Computed values

Pt4La2B (P21/m) / DFT-r2SCAN / ⟨V_Bader⟩(La) 20.7 Å^3 / ⟨V_Bader⟩(Pt) 23.4 Å^3 / ⟨V_Bader⟩(B) 7.0 Å^3
BiNiTi (Pmma) / r2SCAN+rVV10 / ⟨V_Bader⟩(Ti) 10.9 Å^3 / ⟨V_Bader⟩(Ni) 15.1 Å^3 / ⟨V_Bader⟩(Bi) 33.9 Å^3
Y3SnSe6 (Cmc21) / r2SCAN+rVV10 / ⟨V_Bader⟩(Y) 15.4 Å^3 / ⟨V_Bader⟩(Sn) 22.8 Å^3 / ⟨V_Bader⟩(Se) 32.6 Å^3
Cu4BaS4 (I4/m) / DFT-r2SCAN / ⟨V_Bader⟩(Ba) 24.9 Å^3 / ⟨V_Bader⟩(Cu) 12.9 Å^3 / ⟨V_Bader⟩(S) 23.2 Å^3
3R-MoSeS (R3m) / r2SCAN+rVV10 / ⟨V_Bader⟩(Mo) 13.1 Å^3 / ⟨V_Bader⟩(Se) 23.1 Å^3 / ⟨V_Bader⟩(S) 21.4 Å^3
InTlNa2F6 (R3) / DFT-r2SCAN / ⟨V_Bader⟩(Na) 8.4 Å^3 / ⟨V_Bader⟩(Tl) 29.2 Å^3 / ⟨V_Bader⟩(In) 11.6 Å^3 / ⟨V_Bader⟩(F) 16.8 Å^3
Al2Pt2La (P4/nmm) / DFT-r2SCAN / ⟨V_Bader⟩(La) 21.1 Å^3 / ⟨V_Bader⟩(Pt) 30.8 Å^3 / ⟨V_Bader⟩(Al) 7.4 Å^3
GaCo3V2 (Cmmm) / DFT-r2SCAN / ⟨V_Bader⟩(V) 9.7 Å^3 / ⟨V_Bader⟩(Co) 13.3 Å^3 / ⟨V_Bader⟩(Ga) 12.7 Å^3
HfFeBi2O6 (P21/c) / r2SCAN+U / ⟨V_Bader⟩(Bi) 17.1 Å^3 / ⟨V_Bader⟩(Fe) 9.8 Å^3 / ⟨V_Bader⟩(Hf) 9.8 Å^3 / ⟨V_Bader⟩(O) 13.0 Å^3
AlZnON (Pmc21) / DFT-r2SCAN / ⟨V_Bader⟩(Zn) 10.6 Å^3 / ⟨V_Bader⟩(Al) 3.8 Å^3 / ⟨V_Bader⟩(O) 14.3 Å^3 / ⟨V_Bader⟩(N) 15.6 Å^3
La4RuGe (C2/c) / DFT-r2SCAN / ⟨V_Bader⟩(La) 29.1 Å^3 / ⟨V_Bader⟩(Ru) 26.3 Å^3 / ⟨V_Bader⟩(Ge) 35.5 Å^3
Sc2Ni7 (P63/mmc) / DFT-r2SCAN / ⟨V_Bader⟩(Sc) 10.6 Å^3 / ⟨V_Bader⟩(Ni) 13.4 Å^3
SrIn2Se4 (I422) / r2SCAN+rVV10 / ⟨V_Bader⟩(Sr) 20.4 Å^3 / ⟨V_Bader⟩(In) 18.8 Å^3 / ⟨V_Bader⟩(Se) 35.3 Å^3
CuRhLa (Imma) / DFT-r2SCAN / ⟨V_Bader⟩(La) 20.1 Å^3 / ⟨V_Bader⟩(Rh) 20.0 Å^3 / ⟨V_Bader⟩(Cu) 14.8 Å^3
GaNi2Dy6 (Immm) / DFT-r2SCAN / ⟨V_Bader⟩(Dy) 22.5 Å^3 / ⟨V_Bader⟩(Ni) 23.8 Å^3 / ⟨V_Bader⟩(Ga) 35.0 Å^3
PtTi6Sb2 (P-62m) / DFT-r2SCAN / ⟨V_Bader⟩(Ti) 12.6 Å^3 / ⟨V_Bader⟩(Pt) 28.0 Å^3 / ⟨V_Bader⟩(Sb) 29.6 Å^3
CHCl3 (Pnma) / r2SCAN+rVV10 / ⟨V_Bader⟩(C) 7.2 Å^3 / ⟨V_Bader⟩(H) 5.0 Å^3 / ⟨V_Bader⟩(Cl) 28.1 Å^3
AlGa5Mg (P4/mmm) / DFT-r2SCAN / ⟨V_Bader⟩(Mg) 6.2 Å^3 / ⟨V_Bader⟩(Ga) 21.9 Å^3 / ⟨V_Bader⟩(Al) 12.6 Å^3
MnCaO3 (Imma) / r2SCAN+U / ⟨V_Bader⟩(Ca) 11.0 Å^3 / ⟨V_Bader⟩(Mn) 6.5 Å^3 / ⟨V_Bader⟩(O) 11.4 Å^3
AgRhF5 (C2/c) / DFT-r2SCAN / ⟨V_Bader⟩(Ag) 18.0 Å^3 / ⟨V_Bader⟩(Rh) 11.1 Å^3 / ⟨V_Bader⟩(F) 13.7 Å^3
BiHf2Sc2Sb (I4mm) / DFT-r2SCAN / ⟨V_Bader⟩(Sc) 13.2 Å^3 / ⟨V_Bader⟩(Hf) 20.1 Å^3 / ⟨V_Bader⟩(Bi) 37.0 Å^3 / ⟨V_Bader⟩(Sb) 35.8 Å^3
Ga4IrRhSc2 (Amm2) / DFT-r2SCAN / ⟨V_Bader⟩(Sc) 11.3 Å^3 / ⟨V_Bader⟩(Rh) 21.4 Å^3 / ⟨V_Bader⟩(Ir) 24.2 Å^3 / ⟨V_Bader⟩(Ga) 16.2 Å^3
NpTl3K2O6 (C2/m) / DFT-r2SCAN / ⟨V_Bader⟩(K) 19.2 Å^3 / ⟨V_Bader⟩(Tl) 29.1 Å^3 / ⟨V_Bader⟩(Np) 13.3 Å^3 / ⟨V_Bader⟩(O) 15.1 Å^3
RuY3Br3 (P21/m) / r2SCAN+rVV10 / ⟨V_Bader⟩(Y) 17.0 Å^3 / ⟨V_Bader⟩(Ru) 31.9 Å^3 / ⟨V_Bader⟩(Br) 37.4 Å^3